HISS gives a near-interface V_O–H defect in the m-HfO2(001)/a-SiO2 stack (5.9 Å into the monoclinic HfO2 from interface 1) (remark: one site in one model; a metastable level in HSE06; the passivant doesn't stay bonded at the defect; its depth differs with its charge; the same calculation in HSE06 missed its lab check) a thermodynamic transition level ε(+3/+2) referenced to the valence band maximum of monoclinic HfO2 of 4.03 eV and a thermodynamic transition level ε(+2/+1) referenced to the valence band maximum of monoclinic HfO2 of 1.56 eV.